DFT results

Within r2SCAN+rVV10, Cu2MgSiSe3S (space group Cm) is found to have an incompressibility of 73 GPa. La<sub>3</sub>PdCu<sub>3</sub> (space group Cmcm) was studied in r2SCAN meta-GGA, where its incompressibility equals 67 GPa. The Ag<sub>i</sub> defect in Hg<sub>3</sub>BeTe<sub>4</sub> (space group P-43m) was studied in r2SCAN+rVV10, where its excess volume of the cell with one added Ag atom over the pristine cell equals 21.1 Å^3 and its change in total magnetization of the cell upon insertion of one Ag atom equals 0.00 μB. ordered Zr<sub>0.5</sub>Ti<sub>0.5</sub>Te<sub>2</sub> (space group P2/m) was studied in r2SCAN+rVV10, where its average volume per atom equals 29 Å³ per atom.